Simulation summary

With r²SCAN+rVV10 on r²SCAN geometries, we obtain for cleavage along a (101̄0) plane doped with In at Al sites in aluminum nitride AlN in P6₃mc, No. 186 (wurtzite phase, In areal density 1.62 nm⁻², i.e. 1 per 4 in-plane primitive cells, no net charge, cleavage between atomic layers separated by 1.79 Å, mixed Al/N termination on each side) (remark: not checked against measurements; may depend on the slab's thickness) a relaxed ΔW_sep per In atom (bulk-to-surface E_seg, negative if embrittling) of -0.65 eV, a relative change in relaxed work of separation with respect to the pure crystal of -3.2 % and an energy per unit cross-sectional area to cleave into two relaxed surfaces of 5.07 J/m². Calculations on cleavage along a (111) plane doped with In at Si sites in Si in Fd3̄m, No. 227 (indium sheet concentration 1.95/nm², equivalent to 1 in every 4 primitive planar cells, neutral supercell, split at an interlayer distance of 2.36 Å) with HSE06 on r²SCAN geometries (remark: not checked against measurements; may depend on the slab's thickness; less certain, as the guest may lift the face's reconstruction) yield a relaxed ΔW_sep per In atom (bulk-to-surface E_seg, negative if embrittling) of -1.81 eV, a relative change in relaxed work of separation with respect to the pure crystal of -18.5 % and an energy per unit cross-sectional area to cleave into two relaxed surfaces of 2.49 J/m². Calculations on cleavage along a (111) plane doped with In at Au sites in Au in Fm3̄m, No. 225 (indium sheet concentration 3.39/nm², equivalent to 1 in every 4 primitive planar cells, neutral supercell, split at an interlayer distance of 2.38 Å) with r²SCAN+rVV10 on r²SCAN geometries (remark: the same calculation in r2SCAN missed its lab check) yield a relaxed ΔW_sep per In atom (bulk-to-surface E_seg, negative if embrittling) of -0.60 eV and a relative change in relaxed work of separation with respect to the pure crystal of -13.4 %.